[r2SCAN+D3(BJ)-ATM] CsRu2As2 (space group I4/mmm), (101) surface, 3.9 Å film (remark: doubtful): DOS within ~0.2 eV of EF = 0.853 states/eV per atom
[DFT-r2SCAN] TaVMo, (100)-cut slab, slab thickness of about 8 Å, indexed in the ordered cell, V atoms nearest the surface replaced with Nb: DOS within ~0.2 eV of EF = 0.815 states/eV per atom
[WC] B1 YSe (001) surface, 5.7 Å thick: DOS within ~0.2 eV of EF = 0.413 states/eV per atom
[DFT-r2SCAN] MoNiCu2 (space group P4mm), (110) surface, 3.7 Å film: DOS within ~0.2 eV of EF = 0.617 states/eV per atom
[DFT-r2SCAN] Sc7Ge2Te2 (010) surface (space group No. 44), 20.6 Å thick: DOS within ~0.2 eV of EF = 0.922 states/eV per atom
[MS-B86bl] Y2PdGe2 (space group No. 127): DOS within ~0.2 eV of EF = 0.600 states/eV per atom
[DFT-HSE06] Ba2Mg6In (space group No. 12) (remark: doubtful): DOS within ~0.2 eV of EF = 0.468 states/eV per atom
[DFT-r2SCAN] Fe3Al2Ge (10-10) surface (space group No. 194), 12.6 Å thick: DOS within ~0.2 eV of EF = 0.477 states/eV per atom, spin polarization around the Fermi energy = -24.04 %, maximum site-projected spin moment = 2.721 Bohr magnetons
[DFT-PBEsol] WSTe (001) surface (space group No. 216), 5.1 Å thick: DOS within ~0.2 eV of EF = 0.868 states/eV per atom
[DFT-HSE06] SrInN, (100)-cut slab, slab thickness of about 10 Å, indexed in the ordered cell, In atoms nearest the surface replaced with Ag (remark: doubtful: the run may have ended in a false, metastable or unconverged electronic or spin state): DOS within ~0.2 eV of EF = 0.471 states/eV per atom
[DFT-r2SCAN] TaRuRhGa (100) surface (space group No. 119), 4.1 Å thick: DOS within ~0.2 eV of EF = 0.830 states/eV per atom
[DFT-PBEsol] SrCuMnTe3 (space group P21/m), (010) surface, 6.2 Å film: DOS within ~0.2 eV of EF = 0.353 states/eV per atom, spin polarization around the Fermi energy = 29.44 %, maximum site-projected spin moment = 3.871 Bohr magnetons
[DFT-PBEsol] ScGeO, (100)-cut slab, slab thickness of about 7 Å, indexed in the ordered cell, Sc atoms nearest the surface replaced with La (remark: doubtful): DOS within ~0.2 eV of EF = 0.365 states/eV per atom
[DFT-HSE06] Ti5GeSb2 (101) surface (space group No. 140), 9.2 Å thick: DOS within ~0.2 eV of EF = 0.643 states/eV per atom
[mTASK] BaLaTe2 (10-10) surface (space group No. 166), 8.0 Å thick: DOS within ~0.2 eV of EF = 0.534 states/eV per atom
[GAM] YbZnPb (space group P63mc), (10-10) surface, 8.1 Å film: DOS within ~0.2 eV of EF = 0.619 states/eV per atom
[DFT-r2SCAN] RuPt4Pd3 (100) surface (space group No. 139), 7.7 Å thick: DOS within ~0.2 eV of EF = 1.639 states/eV per atom
[N12] MoNiAs (space group No. 189): DOS within ~0.2 eV of EF = 0.836 states/eV per atom
[vdW-DF-C09] RuIrCu, (101)-cut slab, about 10 Å thick, with rhodium in place of the outermost copper: DOS within ~0.2 eV of EF = 1.071 states/eV per atom
[DFT-r2SCAN] LaNbPO (100) surface (space group No. 129), 8.0 Å thick: DOS within ~0.2 eV of EF = 0.532 states/eV per atom
[HISS] Ru2AgCu3 (space group Amm2): DOS within ~0.2 eV of EF = 0.589 states/eV per atom
[DFT-PBEsol] RhPtNi2 (space group No. 119): DOS within ~0.2 eV of EF = 1.754 states/eV per atom, Fermi-surface average of vF = 2.219 10⁵ m/s, spin polarization around the Fermi energy = 2.54 %, maximum site-projected spin moment = 0.500 Bohr magnetons
[DFT-r2SCAN] CoPt5 (space group P4/mmm), (110) surface, 7.7 Å film: DOS within ~0.2 eV of EF = 1.043 states/eV per atom, spin polarization around the Fermi energy = -14.45 %, maximum site-projected spin moment = 2.284 Bohr magnetons
[vdW-DF-C09] CaPtAl (10-10) surface (space group No. 189), 5.9 Å thick (remark: doubtful): DOS within ~0.2 eV of EF = 0.314 states/eV per atom
[r2SCAN+rVV10] Zr2RhAu6 (space group C2/m), (001) surface, 12.5 Å film: DOS within ~0.2 eV of EF = 0.504 states/eV per atom
[DFT-PBEsol] V4CrMn3 (space group P4/mmm): DOS within ~0.2 eV of EF = 0.628 states/eV per atom, arithmetic mean of the Voigt and Reuss shear moduli = 109.3 GPa, VRH-averaged elastic modulus E = 287.4 GPa, c11 = 490.9 GPa, c12 = 146.2 GPa, c13 = 138.4 GPa
[optPBE-vdW] MgSc3Ru2 (110) surface (space group No. 123), 4.5 Å thick (remark: doubtful): DOS within ~0.2 eV of EF = 0.733 states/eV per atom
[DFT-HSE06] Ag2V3S6Te (10-10) surface (space group No. 189), 14.1 Å thick: DOS within ~0.2 eV of EF = 0.192 states/eV per atom
[HSE12s] Ru6Pt (0001) surface (space group No. 166), 15.4 Å thick: DOS within ~0.2 eV of EF = 0.868 states/eV per atom
[rVV10] Ti2ZnN (space group Cmcm), (001) surface, 8.3 Å film: DOS within ~0.2 eV of EF = 0.752 states/eV per atom
[optPBE-vdW] Y2AgSe (110) surface (space group No. 63), 3.9 Å thick: DOS within ~0.2 eV of EF = 1.202 states/eV per atom
[DFT-PBEsol] Sr4IrAu (101) surface (space group No. 123), 12.7 Å thick: DOS within ~0.2 eV of EF = 0.454 states/eV per atom